Computed values

tantalum telluride Ta₅Te₂ (space group I4/mmm), ultrathin sheet, 1 layer thick; rev-vdW-DF2; WF: 3.82 eV
HfSbS4, F substituting for S (next to 2 Hf and 1 Sb) in a sheet, 1 in 24; DFT-HSE06 (remark: doubtful); WF: 5.95 eV
cerium silver silicide CeAgSi₂ (space group Cmcm), (001) surface, 4.1 Å thick film; DFT-HSE06 (remark: doubtful); WF: 4.15 eV
hafnium tungsten oxide HfWO₄, (100) surface slab, ~10 Å thick ({110} of the parent tetragonal lattice), outermost O replaced by S; MGGAC; WF: 5.65 eV
intermetallic Ba₈ZnGa₂ (space group C2/m), (110) surface, 5.5 Å thick film; DFT-r2SCAN; WF: 2.24 eV
intermetallic LaAg₂Zn₂ (space group I4/mmm), (100) surface, 6.4 Å thick film; HSE12s; WF: 3.35 eV
NbMoSe4 (space group C2/m), sheet, 2 layers; mBEEF; WF: 5.86 eV
intermetallic Ta₃Mo₂Rh, (010) surface slab, ~13 Å slab cut parallel to {110} of the cubic parent structure, with W occupying the outermost Mo sites; DFT-PBEsol; WF: 4.89 eV